{"compound": "AlN(0001), with NH2 on three in four of the top Al atoms and NH3 on the rest, carrying the product of Ru(tmm)(CO)3 → Ru(tmm)(CO)2* + CO", "system": "H2 adsorbed, 1.00 nm² cell", "method": "transition-state theory on rev-vdW-DF2//r2SCAN+rVV10", "remark": "not checked against measurements; the polar slab has an unscreened field; the precursor's own reaction is doubtful", "log10 of the rate constant of molecular desorption in s⁻¹ (150 °C)": 12.3, "log10 of the rate constant of molecular desorption in s⁻¹ (250 °C)": 12.3, "log10 of the rate constant of molecular desorption in s⁻¹ (350 °C)": 12.3, "log10 of the rate constant of molecular desorption in s⁻¹ (450 °C)": 12.2}
{"compound": "the reaction CoH(PF3)3* → Co(PF3)3* + H* on Si-terminated CoSi2(111)", "method": "harmonic transition-state theory on optB88-vdW//rev-vdW-DF2", "remark": "the same calculation in rev-vdW-DF2 missed its lab check on barriers", "log10 of the forward rate constant in s⁻¹ (200 °C)": 8.9, "log10 of the forward rate constant in s⁻¹ (300 °C)": 9.5, "log10 of the forward rate constant in s⁻¹ (400 °C)": 10.0, "log10 of the backward rate constant in s⁻¹ (300 °C, per site at unit coverages)": 7.8}
{"compound": "vitreous SiO2", "system": "reaction Si-O + HCl → Si-Cl + H-O of one molecule with one Si-O bond, at one 1.62 Å bond picked as typical, with the attacked Si bonded to 4 O, and the leaving O to 2 Si at an angle of 140° to the bond", "method": "rev-vdW-DF2 on r2SCAN+rVV10 geometries", "remark": "the same calculation in r2SCAN+rVV10 missed its lab check on reaction energies; a learned potential made the glass; the attacked bond doesn't fully break", "reaction energy (from the free gas and the empty glass, negative if favourable) [eV]": 1.13}
{"compound": "WSi2 (tungsten disilicide)", "space_group": "#139", "system": "Cl_Si", "method": "PBEsol", "remark": "not checked against measurements", "formation energy relative to that of Cl's most stable site (extreme W-rich limit, where a native defect costs no energy) [eV]": 0.00, "formation energy relative to that of Cl's most stable site (extreme Si-rich limit, where a native defect costs no energy) [eV]": 2.23, "formation energy relative to that of Cl's most stable site (chemical potentials midway between their two extremes) [eV]": 0.00}
{"compound": "gaseous Ru(EtCp)2", "system": "name: bis(ethylcyclopentadienyl)ruthenium", "method": "B2GP-PLYP-D3(BJ)//ωB97X-D3(BJ)", "vertical ionization energy [eV]": 7.20}
{"compound": "isolated system of one neutral nitrogen atom and one neutral silicon atom", "system": "lowest electronic state found, classical scattering by the repulsive part of the potential, N striking Si at rest, by laboratory energy", "method": "scalar-relativistic r2SCAN", "remark": "not checked against measurements; the basis may hold a barely bound electron too tightly", "nuclear stopping cross section (at 4496 eV) [eV Å²]": 311}
{"compound": "amorphous Al2O3 with 7.2 OH per nm²", "system": "Br atom (bonded to Al of the surface) of reacted SiBr4 (split into Br3HOSi (with OH from the slab, with no bond to the surface) and Br (on Al)), coverage 0.90 per nm²", "method": "HSE06 ΔSCF on r2SCAN+rVV10 geometries", "remark": "its lab check passed, but had no case like this; one small patch, and a learned potential made the glass; the surface is metastable, as it has a lower form; other products may be lower", "core-level Br 3d5/2 binding energy (from the vacuum level of the adsorbate-free surface, calibrated to one measured line) [eV]": 73.91}
{"compound": "amorphous indium gallium zinc oxide with an atomic ratio of In:Ga:Zn = 2:2:1", "system": "O atom (bonded to 1 In, 1 Ga and 2 Zn; 3.51 Å from the defect) at interstitial H (charge -1; as H on metal; nearest metals Ga at 1.6 Å, Ga at 2.4 Å, Zn at 2.5 Å, Zn at 3.0 Å and In at 3.5 Å)", "method": "HSE06 on r2SCAN geometries", "remark": "such values missed their lab check; a learned potential made the glass; usually not the lowest form at this charge; includes a lasting rearrangement of the glass", "quadrupole coupling C_Q of ¹⁷O [MHz]": 2.23}